gaseous In(acac)3, name: tris(acetylacetonato)indium / ωB97M-V without VV10//ωB97X-D3(BJ) / electric dipole moment 0.15 D
hexagonal lanthanum oxide, V_La center, net spin moment: 1 μB for charge 0, 0 μB for charge -1, metastable defect configuration for charge 0 / r2SCAN (remark: the same atoms are lower as another defect; the host itself traps this carrier about as well; this method missed its lab check) / E(0/-) - E_VBM 0.09 eV / E_CBM - E(0/-) 4.14 eV
cluster of 2 titanium atoms on the ruthenium (0001) surface with a quarter monolayer of oxygen ordered (2×2) in hcp hollow sites, lowest-energy isomer located, incl. any surface reaction / r2SCAN+rVV10 (remark: it reacts with the surface, and a lower structure may well be missing; the slab's magnetism may be an artefact) / shortest Ti-Ti internuclear distance in the cluster 2.97 angstrom / closest contact with a surface O atom 1.75 angstrom / qB(cluster) 3.69 e / net Hirshfeld spin moment of the cluster 0.0 Bohr magnetons / binding energy of the cluster to the surface, relative to the free cluster in the same frozen geometry (positive if bound) 13.49 eV
gaseous GeH2(NCMe), name: (acetonitrile)dihydridogermanium / binary-encounter-Bethe (BEB) theory on Hartree-Fock orbitals with an ωB97M-V threshold (remark: not checked against measurements) / ionization rate constant Kiz for Maxwellian electrons at Te = 2 eV 1e-15 m³/s / ionization rate constant Kiz for Maxwellian electrons at Te = 3 eV 5.4e-15 m³/s / ionization rate constant Kiz for Maxwellian electrons at Te = 5 eV 2.4e-14 m³/s / ionization rate constant Kiz for Maxwellian electrons at Te = 10 eV 9.7e-14 m³/s
[Ba(NH3)(H2O)8]2+ in water, capped square antiprismatic, singlet / ωB97M-V/SMD//B3LYP-D4 with 12 explicit outer waters / total IAO charge on the outer water molecules 0.50 e
an extra Mo atom in amorphous La2O3, charge +3, mean over cells' lowest sites / r2SCAN (remark: this method missed its lab check; a learned potential made the glass) / separation of the molybdenum atom from its closest neighbor 2.11 angstrom
gaseous C2N2, name: cyanogen / binary-encounter-Bethe (BEB) theory on Hartree-Fock orbitals with an ωB97M-V threshold (remark: not checked against measurements) / total electron ionization cross section at 15 eV 0.195 Å² / total electron ionization cross section at 20 eV 1.18 Å² / total electron ionization cross section at 30 eV 3.01 Å² / total electron ionization cross section at 50 eV 4.79 Å² / total electron ionization cross section at 70 eV 5.37 Å² / total electron ionization cross section at 100 eV 5.47 Å²
a-Si3N4 surface bearing 4.3 NH2 groups and 4.3 NH groups per nm², reaction [C2H3O2]* + Mo(cht)(CO)3 → [C2H3O2]Mo(cht)(CO)2* + CO (Mo(cht)(CO)3 = tricarbonyl(cycloheptatriene)molybdenum) at a full inhibitor layer of acetic acid (bound by AcOH + NH2* → C2H3O2* + NH3; 4.3 per nm²), 1.16 nm² surface unit cell, gas-phase pressure of 10 Pa / transition-state theory on optB88-vdW//r2SCAN+rVV10 (remark: not checked against measurements; its edge-sharing tetrahedra may be unusually reactive; one patch of a glass that a learned potential made; the slab has a lower form; with estimated vibrations) / Ea for desorption of the gaseous product (Arrhenius, 250 °C) 0.21 eV / 250 °C desorption rate constant of the gaseous product, as log10(k/s⁻¹) 12.6
free-standing HfO2 slab (parent phase: tetragonal P42/nmc, orientation: (001), cation layers: 6), Miller indices based on a 3.6 × 3.6 × 5.2 Å unit cell, relaxed in-plane lattice constants, areas taken before relaxation, unpassivated / HSE06 on r2SCAN+rVV10 geometries (remark: not checked against measurements; the film left that phase as it relaxed, and what it became depends on the search) / slab energy in excess of the bulk crystal divided by the total area of both surfaces 0.778 J/m^2 / energy with respect to the bulk monoclinic (P21/c) phase 360.5 meV per cation / absolute electrostatic potential energy difference between the vacuum regions on either side of the slab 0.00 eV
the gas-phase dissociation SbEt⁻ → Sb + C2H5⁻ / ωB97M-V//ωB97X-D3(BJ) (remark: not checked against measurements) / energy change on dissociation at 0 K 3.24 eV
cubic diamond (carbon), B_C–V_C complex, charge -1, spin 1, about C3v symmetry, nucleus: C with 4 C at 1.54 to 1.55 Å, 2.45 Å from the atom with the most spin, mean of 6 alike / r2SCAN on HSE06 geometries (remark: in a test radical the isotropic part was over 25% off the all-electron value) / isotropic ¹³C hyperfine coupling constant 15.7 MHz / dipolar ¹³C hyperfine coupling constant T (A∥ = a_iso + 2T) 2.12 MHz
bare Mo(110) versus amorphous Si3N4 with surface densities of 4.3 nm⁻² NH2 and 4.3 nm⁻² NH, initial uptake of MoO2Br2 after the inhibitor (dimethylamino)trimethylsilane (100 Pa; a layer with a one-molecule gap in each cell wherever it stays), at 10 Pa precursor / transition-state theory on rev-vdW-DF2//r2SCAN+rVV10 (no better than guessing on published processes) (remark: this method missed its lab check on sticking probabilities; first steps on ideal surfaces, not a film's selectivity; one patch of a glass that a learned potential made; the slab has a lower form; this approach missed its lab check on selectivity; uptake on Mo(110) may be too high) / log10[uptake rate on Mo(110) / uptake rate on Si3N4] at 250 °C 0.0 / log10[uptake rate on Mo(110) / uptake rate on Si3N4] at 400 °C 0.1 / log10[uptake rate on Mo(110) / uptake rate on Si3N4] at 550 °C 0.3